Computed values

According to PBEsol, cubic Ni4 Rh1 W1 (space group No. 216) (remark: without LO-TO splitting) has a highest optical phonon frequency at Γ of 464 cm^-1.